r²SCAN+rVV10 gives cubic AlGa₃Sb₄(210) (P-43m, cubic) (terminated by a half layer of Ga over a half layer of Sb, Ga (out of GaAl) and 2 Sb, from the bulk band edges) an EA of 3.75 eV.

r2SCAN predicts that orthorhombic NiSbTe(011) (Pmn2₁, orthorhombic) (terminated by a half layer of Te over Sb) has a work function φ of 4.78 eV.

r²SCAN with HSE06 band edges gives V_Al in hexagonal Al₃TmC₃ (P6₃/mmc, hexagonal) (site 4f at 1/3 2/3 0.63, in the growth that favours it most) a ΔEf(q = -3) with the Fermi energy at the VBM of 5.20 eV.

r2SCAN gives hexagonal Ru₇Co(0001) (P-6m2, hexagonal) (terminated by 4 Ru over CoRu₃) a work function φ of 5.00 eV.